DD-PBE0 on HSE06 geometries predicts that a vanadium atom occupying a Zn lattice site in wurtzite ZnO [P6$_3$mc] (charge +1, spin 1, about C3v symmetry, nucleus: Zn with 4 O at 1.96 to 2.02 Å, 3.26 Å from the atom with the most spin, mean of 3 alike) has a zinc-67 nuclear quadrupole coupling constant (NQCC) of 9.57 MHz and a ∫(ρ↑ − ρ↓) dV over the atom's Voronoi cell of 0.002 electrons. PBEsol on HSE06 geometries predicts that an In-site vacancy complexed with a N atom occupying an O lattice site in InGaZnO$_4$ [P2/m] (Ga and Zn ordered in rows, charge +1, spin 1/2, on the In site with 6 O at a mean 2.19 Å and the O site with 1 Ga and 3 In at a mean 2.15 Å, about C1 symmetry, nucleus: Zn with 4 O at 1.93 to 2.16 Å, 3.84 Å from the atom with the most spin) has a zinc-67 nuclear quadrupole coupling constant (NQCC) of 29.4 MHz and a ∫(ρ↑ − ρ↓) dV over the atom's Voronoi cell of 0.005 electrons.